Ca2GaTaO6 (P21/c)
functional: r²SCAN
electron band mass: 1.50 m_e

BaCaO2 (Pnma)
functional: r²SCAN
shear modulus: 38.8 GPa
Young's modulus of elasticity: 101 GPa
ν: 0.30
D_calc: 4.94 g/cm3
bulk modulus (K): 83.3 GPa
elastic anisotropy index Aᵁ: 0.49